Formula, Space group, Case, Theory, Remark, Result
orthorhombic ClO4PbRe, Pmn21, -, G0W0 with spin-orbit coupling, -, calculated bandgap 5.35 eV
Co3Ir5, C2/c, -, r2SCAN meta-GGA, -, bulk modulus B_0 295 GPa
tetragonal Ca2MnO4 (dicalcium manganate), I41/acd, -, r2SCAN meta-GGA, -, enthalpy of formation -2.82 eV per atom
tetragonal AgHg3Lu4, I4/mmm, -, "Meep, on r2SCAN+rVV10", -, WGP extinction ratio at 365 nm 25.1 dB; TM transmittance of the wire-grid polarizer at 365 nm 66 %
cubic Ca4P4Si, P-43n, -, r2SCAN+rVV10, -, magnetization M 0.00 Bohr magnetons per atom
cubic SnZnZr6, Pm-3, -, r2SCAN meta-GGA, -, ω_log (r2SCAN) 14.5 meV; intrinsic London penetration depth calculated with r²SCAN 75 nm; intrinsic coherence length ξ_0 from r²SCAN 63 nm; r2SCAN superconducting gap anisotropy on the Fermi surface 42 %; r2SCAN product λ⟨ω²⟩ of EPC constant and mean square phonon frequency 173 meV²
Hf5Al3N, P63/mcm, -, "r2SCAN, from the optical spectrum", -, intraband plasma energy ħω_p 2.72 eV
rhombohedral SSc4Se3, R-3m, -, "r2SCAN, from the optical spectrum", -, intraband plasma energy ħω_p 3.83 eV
monoclinic Cu2SSe2Sn(13-1) surface, Cc, -, r2SCAN meta-GGA, -, surface energy per unit area 0.33 J m⁻²
rhombohedral S4Sb2Sr3Te2, R-3m, -, r2SCAN+rVV10, -, enthalpy of formation -1.42 eV per atom
cubic C4Hf3Ti, Pm-3m, -, r2SCAN meta-GGA, -, enthalpy of formation -1.01 eV per atom
Hf6Cu7Zn16, Fm-3m, -, "r2SCAN, from the optical spectrum", -, intraband plasma energy ħω_p 2.56 eV
Mg2MnPd6, P42/mnm, (301) surface, r2SCAN meta-GGA, -, surface energy per unit area 1.37 J m⁻²
Sr6CdHf(BO3)6, R-3, -, r2SCANh, -, V/N 12.5 Å³ per atom
tetragonal ZnGa2Te4 (zinc gallium telluride), I-4, "temperature: 300, grain: 20", "Boltzmann equation in PET-MAD, on a structure that the potential relaxed and DFT didn't", -, "mean lattice thermal conductivity κ_L at 300 K (BTE, machine learning potential) 6.10 W/mK; lattice contribution to the thermal conductivity at 300 K, maximum over all directions (Boltzmann transport, machine-learnt potential) 6.76 W/mK; smallest eigenvalue of κ_lat (ML potential, phonon BTE, T = 300 K) 5.77 W/mK; max/min LTC anisotropy at 300 K (MLIP-BTE) 1.17; mean lattice contribution to the thermal conductivity at 300 K with all elements monoisotopic (Boltzmann equation, machine-learnt potential) 6.28 W/mK; average fractional linewidth Γ/ω at T = 300 K from the phonon BTE with an ML potential 0.80 %"
tetragonal CoGeNb4, P4/mcc, -, r2SCAN meta-GGA, -, enthalpy of formation -0.27 eV per atom
tetragonal CaGe2Ni2, I4/mmm, -, r2SCAN meta-GGA, -, G-modulus 45 GPa; Young's modulus E 118 GPa
tetragonal Li2CN2 (dilithium cyanamide), I4/mmm, "temperature: 300, grain: 20, mass of: Li, mass: 20.0", "Boltzmann equation in r2SCAN, with Li's mass set to 20", -, "average lattice thermal conductivity at 300 K for a grain size of 20 nm (BTE, r2SCAN, atomic mass of one element modified) 6.12 W/mK"
orthorhombic GePd4Sb, Pnma, -, r2SCAN meta-GGA, -, G-modulus 29 GPa; Young's modulus E 82 GPa
hexagonal GaN3Y4, P63/mmc, -, "r2SCAN, from the Fermi surface", -, average Drude plasma frequency 3.47 eV
cubic La3LiSe4, Pm-3m, -, r2SCAN+rVV10, -, width of the hyperbolic energy window 0.00 eV; C* 8; L* 42; color coordinate a* -8; colour coordinate b* 1; lowest principal plasma energy 4.06 eV
orthorhombic Ca3Ga2Pd2, Pbcm, -, r2SCAN meta-GGA, -, smallest principal plasma frequency 1.45 eV; maximum plasma frequency over all directions 2.92 eV; plasma frequency along the a axis 1.45 eV; Drude plasma frequency for E ∥ b 2.92 eV; plasma frequency along the c axis 2.04 eV; root-mean-square band velocity at E_F 3.25 10⁵ m/s
orthorhombic NbTe5, Cmcm, -, vdW-DF3-opt2, -, calculated bandgap 0.00 eV
orthorhombic Ba2FeO5Tl, Cmc21, -, r2SCAN+U, -, bulk modulus B_0 78 GPa
Ba3Ga4O9, P-1, -, PBE0, -, magnetization M 0.00 Bohr magnetons per atom
monoclinic MnO6Si2Zn, C2/c, -, "HSE06, on the structure from r2SCAN, of the electrons alone, at long wavelengths", -, birefringence 0.044; refractive index (RI) 1.711
orthorhombic GeS, Pnma, -, r2SCAN+D4 with the gap of HSE06, the shortest wavelength that was tried, shortest anomalous-dispersion wavelength λ_min of a waveguide 805 nm
BaW2O6, Cmcm, temperature: 300, r2SCAN meta-GGA, "without scattering by electrons; metallic, and in good metals electrons carry most of the heat; the lattice part leaves out scattering by electrons, so may be too high", "LTC in the direction of easiest heat flow at 300 K from the phonon Boltzmann equation at the r2SCAN level 16.37 W/mK; isotope-pure κ_ph at T = 300 K, averaged over directions (BTE, r2SCAN) 10.01 W/mK; phononic thermal conductivity κ_ph parallel to the crystallographic a axis at 300 K from the BTE at the r2SCAN level 6.32 W/mK; b-axis κ_l at T = 300 K obtained by solving the BTE with the r²SCAN functional 7.08 W/mK; lattice thermal conductivity along the c axis at 300 K (BTE, r2SCAN) 16.37 W/mK"
BiHg2I2, P21/c, -, r2SCAN+rVV10, -, theoretical density 7.67 g/cm3; energy above the convex hull of competing phases 77 meV per atom; crystal binding energy relative to isolated atoms 1.58 eV per atom
La2Pd6Zn, P-3m1, -, r2SCAN meta-GGA, -, enthalpy of formation -0.80 eV per atom
Y2MoO6, C2/c, -, r2SCAN0, -, static dielectric constant κ 16.1
cubic CaSc2Se4, Fd-3m, -, r2SCAN meta-GGA, -, largest principal effective mass of holes 2.09 m_0; VB1–VB2 splitting at the VBM 0.00 eV; minimum splitting between the top two valence bands near the VBM 0.00 eV; energy separation between the VBM and the opposite-spin valence band edge 0.00 eV